an optimally tuned hybrid (PBE-based, with a spin-orbit correction) predicts that MgAl$_{2}$Te$_{4}$ in I$\bar{4}$ has a calculated smallest vertical gap minus fundamental gap at the optimally tuned hybrid level of 0.03 eV.
r2SCAN gives defect chalcopyrite zinc aluminum telluride an electronic part of the relative permittivity at the r²SCAN level of 7.37.
HSE06 gives Nb$_{5}$AlC$_{2}$ in Immm a calculated E$_{gap}$ of 0.00 eV.
r2SCAN+rVV10 gives AgTi$_{6}$S$_{12}$ in P$\bar{3}$1m a mean atomic volume of 19.2 Å3/atom.
r2SCAN+rVV10 predicts that chalcopyrite AgGaS2 in I-42d has a formation enthalpy of -0.62 eV/atom. Experiment gives it a formation enthalpy of -302.8 kJ/mol (298 K, EMF).
r2SCAN+rVV10 predicts that BaCdSbF in P4/nmm has a shear modulus of elasticity of 24 GPa and a Young's modulus of 60 GPa.
r2SCAN gives Cr$_{3}$RhN in Pm$\bar{3}$m a mean atomic volume of 12.1 Å3/atom.
r2SCAN gives IrPt in R$\bar{3}$m a ρ$_{calc}$ of 21.80 g/cc, a formation energy ΔE$_{cp}$ relative to the most competing phases of 25 meV/atom, a cohesive energy per atom of 6.38 eV/atom and a N(E$_{F}$) of 1.24 per eV per atom.
r2SCAN+U gives Fe$_{3}$CrV$_{4}$O$_{16}$(100) in P2/m (on: anion) a ΔE_H* (anion site) of -0.64 eV.
r2SCAN gives Tm3Co2Si7 in Cmmm a mean atomic volume of 15.9 Å3/atom.
r2SCAN+rVV10 predicts that Sc$_{4}$As$_{3}$S in Cmmm has a bulk modulus of 97 GPa.
r2SCAN+rVV10 gives Cu2CdSn3S8 in R-3m a ρ$_{calc}$ of 4.72 g/cc, a formation energy ΔE$_{cp}$ relative to the most competing phases of -9 meV/atom and a cohesive energy per atom of 3.70 eV/atom.